Calculated properties

oxygen interstitial in a-InGaZnO4, site with a peroxide configuration at q = 0, one O bonded to two In (2.16, 2.40 Å), the other to Ga (1.86 Å) and In (2.24 Å) | HISS (remark: a learned potential made the glass; not checked against measurements, and a related check on crystals missed; a single hole may be bound too weakly; one site in one model) | effective correlation energy U -1.06 eV
SiC (P6_3mc), (5,1) 2SSF on (0001), 6H polytype, stacking in Zhdanov notation, counted towards the silicon face | PBEsol on r2SCAN geometries (remark: not checked against measurements) | fault energy 24.3 mJ/m²
gas-phase ion-pair formation e⁻ + BH2(SiMe3) → BH2⁻ + SiMe3⁺ + e⁻ | ωB97M-V//ωB97X-D3(BJ) (remark: not checked against measurements; a ground state's spin is unsure) | thermochemical threshold energy at 0 K 9.57 eV
NO/Co(0001) adsorption system | detailed balance with unit sticking on rev-vdW-DF2 (remark: this method missed its lab check on binding energies) | log10 of the desorption rate constant in s⁻¹ (200 °C) -11.2 | log10 of the desorption rate constant in s⁻¹ (300 °C) -6.4 | log10 of the desorption rate constant in s⁻¹ (400 °C) -3.0
dissociative electron ionisation of an isolated GaCl2(OH2) molecule into GaCl(OH2)⁺, atomic chlorine and 2 outgoing electrons | CCSD(T)//ωB97X-D3(BJ) (remark: not checked against measurements) | thermochemical threshold energy at 0 K 10.94 eV
Ge-doped o-ZrO2 (Pca2₁) at 6.25% of the cation sites, with the dopants layered in successive adjacent cation planes perpendicular to b, stress-free Zr30Ge2O64 cell, monodomain, 1 = long axis, 3 = polarization direction with fluorite as the nonpolar reference | r2SCAN+rVV10 (remark: not checked against measurements) | elastic constant C11 320 GPa | elastic constant C22 379 GPa | elastic constant C33 387 GPa | elastic constant C23 128 GPa | elastic constant C13 105 GPa | elastic constant C12 133 GPa
surface obtained by adsorbing 10.0 HF per nm² on bare a-HfO2, 1.20 nm² supercell | r2SCAN+rVV10 (remark: a rebuilt layer, which a real surface needn't reach; one patch of a glass that a learned potential made) | shift of the vacuum level from the unmodified surface (against the potential deep in the slab) 0.07 eV
α-quartz SiO2(0001) with 9.7 geminal silanols per nm², etch step (*O)2Si(OH)2 + HF(g) + H2O(g) → (*O)SiF(OH)2 + *OH + H2O(g) (HF breaking the Si-O back bond, with H2O as the proton's relay), 1.44 nm² cell | RPBE//r2SCAN+rVV10 (remark: r2SCAN+rVV10 missed its lab check on barriers; a better way to the gas may need less) | overall barrier (largest rise from any state to a later one, desorption included) 1.98 eV
the gas-phase dissociation LaH3 → LaH2 + H | PBE0-D3(BJ)//ωB97X-D3(BJ) (remark: not checked against measurements) | bond dissociation energy at 0 K 2.78 eV
isolated neutral Li–Cu atom pair, lowest state found, E(AB) − E(A) − E(B) | scalar-relativistic CCSD(T) (remark: not checked against measurements) | interaction energy (0.3 Å apart) 727.6 eV | interaction energy (0.35 Å apart) 492.5 eV | interaction energy (0.4 Å apart) 347.8 eV | interaction energy (0.45 Å apart) 254.2 eV | interaction energy (0.5 Å apart) 190.3 eV | interaction energy (0.6 Å apart) 110.0 eV
substitutional Cl on the O site in amorphous In-Ga-O (In:Ga = 1:2), charge -1, as a chloride ion, with two electrons trapped near it, with Cl bonded to Ga at 2.36 Å, Ga at 2.38 Å, Ga at 2.50 Å | DFT (r2SCAN) (remark: a learned potential made the glass) | highest harmonic wavenumber of the defect's atoms, with the host held 337 cm-1 | Bader charge of that Cl -0.67 e
β-Si3N4, titanium–hydrogen complex (Ti_{Si}–H_{i}), defect charge -2, Cs point symmetry | PBEsol at r2SCAN's lattice | mean distance from H to 2 Si neighbours (for the defect's H, 84-site cell, one k-point) 1.762 Å
pristine Ru(0001), reaction Ru(tmm)(CO)3 → Ru(tmm)(CO)2* + CO* (Ru(tmm)(CO)3 = tricarbonyl(trimethylenemethane)ruthenium) at a full inhibitor layer of iodoethane (bound by EtI → C2H4* + I* + ½ H2; 2.5 per nm²), less one molecule per cell,, A = 1.57 nm², P = 10 Pa | transition-state theory on r2SCAN+rVV10 (remark: not checked against measurements; from a constrained structure, not a true saddle; the inhibitors move aside, over an unknown barrier; with estimated vibrations) | Arrhenius activation energy of the reaction from the adsorbed state (250 °C) 0.40 eV | log10 of the prefactor of the reaction from the adsorbed state in s⁻¹ (250 °C) 13.1 | log10 of the rate constant of the reaction from the adsorbed state in s⁻¹ (250 °C) 9.2 | log10 of the reverse rate constant in s⁻¹ (250 °C) 11.5 | log10 of the forward rate per site in s⁻¹, ignoring the reverse reaction (250 °C) 4.2
CH2CC(O)CCHCHC* → CHCC(O)CCHCHC* + H* on Ir(111) | RPBE//rev-vdW-DF2 (remark: not checked against measurements) | reaction energy (each species adsorbed separately) -0.11 eV
sinoite (Si2N2O), aluminum–hydrogen complex (Al_{Si}–H_{i}), charge 0, atom: O with 1 Si at 1.59 Å and 1 Al at 1.70 Å, 1.7 Å from the defect | DFT (r2SCAN) | Bader charge of O (ground state) -1.63 e | change in the Bader charge of O (from the perfect crystal) 0.01 e
4H-SiC (P63mc) with Ga on 0.781% of the Si sites (3.8×10²⁰ cm⁻³), periodic array of neutral dopants, site beside 4 C (hexagonal), at the undoped r2SCAN lattice, site symmetry 3m, no spin-orbit coupling | DFT (r2SCAN) (remark: the same calculation in HSE06 missed its lab check; another form is close in energy, and other methods may prefer it) | optical effective mass along c (undoped host with as many holes in rigid bands) 1.22 m_e | optical effective mass perpendicular to c (undoped host with as many holes in rigid bands) 1.17 m_e
otherwise Cl-passivated Si(001)-2×1 surface, reaction AsH3(g) → AsH2* + H* (dissociative adsorption) at the two atoms of one dimer (bare Si and bare Si), 2.36 nm² supercell | HSE06-D3(BJ)//r2SCAN+rVV10 with a CCSD(T) cluster correction (remark: not checked against measurements) | adsorption energy before reaction (negative if bound) -1.21 eV | reaction energy (from the separated reactants to the product) -2.69 eV
single W adatom on one pseudomorphic layer of Pd grown on Mo(110) | DFT-PBEsol (remark: the same calculation in r2SCAN+rVV10 missed its lab check on metal adatoms; the adatom is metastable, as it's lower once it enters or rearranges the surface; the added element's arrangement is assumed) | adsorption energy from the free atom (negative if bound) -5.050 eV
Ge (Fd-3m), Ge-site P impurity at the 30-degree Shockley partial dislocation, Burgers vector 1/6⟨112⟩, line along ⟨110⟩, glide plane (111), core structure: glide set, with its core atoms paired along the line, one defect per 16.1 Å of line | DFT (r2SCAN) (remark: this method missed its lab check in Si) | binding energy to the dislocation (positive if they attract, Fermi level 0.09 eV above the valence band) 0.28 eV | binding energy to the dislocation (positive if they attract, Fermi level 0.23 eV above the valence band) 0.28 eV
otherwise adsorbate-free In0.25Ga0.75N(10-10) surface, reaction CH3* + H* → CH4(g) (recombinative desorption) at two bonded surface atoms (Ga-CH3 and N-H), 1.39 nm² supercell | HSE06-D3(BJ)//r2SCAN+rVV10 (remark: not checked against measurements; one random arrangement of the alloy) | reaction energy (to the separated products) 1.68 eV | reaction energy (to the adsorbed products, before desorption) 1.39 eV | desorption energy of the gaseous product 0.29 eV
gas-phase dissociative ionization e⁻ + ScHEt2 → ScHEt + C2H5⁺ + 2 e⁻ | CCSD(T)//ωB97X-D3(BJ) (remark: not checked against measurements) | thermochemical threshold energy at 0 K 11.12 eV
vapor-phase elimination of atomic F from SnFI2 to give SnI2 | r2SCAN-D4//ωB97X-D3(BJ) (remark: not checked against measurements) | bond dissociation energy at 0 K 3.33 eV
pristine W(110), reaction [C4H7O]* + MoOCl4 → Cl* + [C4H7O]MoOCl3* at a full inhibitor layer of butanal (bound by butanal → C4H7O* + ½ H2; 4.0 per nm²), surface cell area 1.48 nm² | r2SCAN+rVV10 (remark: not checked against measurements; the top may be a constrained point on the way into the layer) | transition-state energy (relative to the separated reactants) -1.30 eV
fluorinated bixbyite Y2O3(111), F areal density 3.1 × 10¹⁴ cm⁻², reaction Y(acac)3* → Y vacancy + Y(acac)3(g) at a top Y atom (originally bonded to 3 O and 3 F), 1.94 nm² supercell | ωB97M-V//r2SCAN+rVV10 (remark: not checked against measurements; a state may be metastable) | desorption energy of the etch product 6.60 eV
amorphous In-Ga-Zn oxide (In:Ga:Zn = 1:4:1), H atom (neighbours Ga at 1.87 Å (which has 4 O); nearest O at 2.55 and 2.75 Å; H at 0.908 Å) at an O vacancy holding two H (charge +1; as H2; the missing O was bonded to 1 In and 2 Ga; nearest metals Ga at 2.1 Å, In at 2.5 Å, Ga at 2.6 Å, Ga at 2.9 Å and Ga at 3.4 Å) | LAK on r2SCAN geometries (remark: a learned potential made the glass; this form is never the stable one in HSE06) | net s spin on the atom (in its PAW sphere) 0.069 electrons
an isolated pair of neutral Mn and Xe atoms, lowest electronic state found, relative to the separate atoms | scalar-relativistic CCSD(T) (remark: not checked against measurements) | interaction energy (2.8 Å apart) 0.664 eV | interaction energy (3 Å apart) 0.415 eV | interaction energy (3.25 Å apart) 0.221 eV | interaction energy (3.5 Å apart) 0.108 eV | interaction energy (3.75 Å apart) 0.045 eV
ZrSiO4 (I4_1/amd), zirconium vacancy (V_{Zr}), charge -3, spin 1/2, about Cs symmetry, nucleus: Si with 4 O at 1.60 to 1.69 Å, 1.69 Å from the atom with the most spin | PBEsol on HSE06 geometries (remark: this charge is never the stable one; the state is in doubt) | net spin on the atom (in its Voronoi cell) -0.005 electrons
O3 precursor or reactant on an unpassivated β-Mo2N(001) surface, associative (non-dissociative) adsorption at 0.69 nm⁻² | r2SCAN+rVV10 (remark: the surface is metastable, as it has a lower form; at best metastable, as a reacted form is lower in r2SCAN+rVV10) | deformation energy of the surface 0.46 eV | deformation energy of the adsorbate 1.29 eV | interaction energy of the deformed adsorbate and surface -7.07 eV | nonlocal dispersion term of the adsorption energy -0.27 eV | zero-point energy change on adsorption 0.03 eV | highest harmonic wavenumber of the adsorbate 827 cm-1
tantalum adatom layer on the silicon-terminated TaSi2(10-12) surface, supercell area of 1.53 nm² | optB88-vdW//rev-vdW-DF2 (remark: not checked against measurements; the surface itself rearranges; lies above a mixture of thinner and denser layers in rev-vdW-DF2) | mean formation energy per adsorbate (3.9 per nm², against Ta(s)) 0.52 eV
bare monoclinic ZrO2(-111), ordered monolayer of the carboxylic acid C19H38O2 (R-COOH → RCOO* + H*, R = octadecyl, H* on a surface anion), 2.25 molecules per nm², 1 per cell | r2SCAN+rVV10 on rev-vdW-DF2 geometries (remark: this kind of calculation missed its lab check; such changes were mostly too negative) | change in work function on coating (the step in the vacuum level, with no band bending) -1.21 eV
amorphous In-Ga-Zn oxide (In:Ga:Zn = 4:2:3), O atom (bonded to 2 In and 2 Ga at 1.85 to 2.29 Å), defect-free, quenched sample 4 | r2SCAN with semicore states (remark: such values missed their lab check; a learned potential made the glass) | quadrupole coupling C_Q of ¹⁷O 2.94 MHz
AlN:Zn,Zr (12.5 and 12.5 cat%, respectively), layered hexagonal structure with the layers fixed flat, unstressed, disorder represented by a single Al36Zn6Zr6N48 quasirandom cell | r2SCAN+rVV10 | mean Bader charge of Al 2.52 e | mean Bader charge of Zr 2.31 e | mean Bader charge of Zn 1.14 e | mean Bader charge of N -2.32 e